Formula	Symmetry	Case	experiment	Theory	Result
TaVMo2C4	P-3m1	-	-	r2SCAN	max. atomic moment 0.79 Bohr magnetons; μ0M 0.14 T; abs((N_↑ − N_↓)/(N_↑ + N_↓)) at EF 24 %; ferromagnetic stabilization energy relative to the lowest competing magnetic order 3 meV per magnetic atom
MnWI5	C2/m	-	-	r2SCAN+U+rVV10	computed energy gap 2.6 eV
Rb2Mn4AuAs3	P4/mmm	-	-	r2SCAN+rVV10	calculated density 5.51 g/cm3; signed distance to the hull of all other phases (positive above) 64 meV/atom; energy of cohesion 3.34 eV atom⁻¹
SrPd5H6	P3m1	-	-	r2SCAN	binding energy averaged over all H atoms in the crystal 0.16 eV atom⁻¹; relative volume increase over the lattice with all hydrogen extracted 21.3 %; decomposition energy after full hydrogen extraction (negative if stable) -15 meV/atom; energy above the convex hull with all hydrogen removed -15 meV/atom; binding energy averaged over the H atoms 0.16 eV
MgP2O6	I-42m	-	-	r2SCAN	computed energy gap 6.5 eV
CrVO3	R-3	start: r²SCAN	-	spin-polarised G0W0 from r2SCAN	energy of the lowest unoccupied d state above the CBM (G0W0 from r2SCAN) 0.00 eV
CuTa3Se6	P-62m	-	-	r2SCAN	calculated density 7.46 g/cm3; signed distance to the hull of all other phases (positive above) 78 meV/atom; energy of cohesion 5.06 eV atom⁻¹; DOS(EF) 0.45 per eV per atom
Ca2ThI6	P2_1/m	-	-	HSE06	computed minimum direct band gap 0.83 eV
Li4Co3H12	Im-3m	-	-	r2SCAN	calculated density 2.82 g/cm3; signed distance to the hull of all other phases (positive above) 37 meV/atom; energy of cohesion 2.76 eV atom⁻¹; DOS(EF) 0.04 per eV per atom
MnBr2	Pnnm	-	MnBr2 (hexagonal, P-3m1): formation enthalpy = -1.33 eV/atom (298 K)	r2SCAN+rVV10	E_f -1.2 eV atom⁻¹
MgMnGe	P4/nmm	-	-	r2SCAN	calculated density 4.79 g/cm3; energy of cohesion 3.24 eV atom⁻¹; DOS(EF) 0.286 per eV per atom
CuAl2PN4	Pmn2_1	-	-	r2SCAN	E_f -1.0 eV atom⁻¹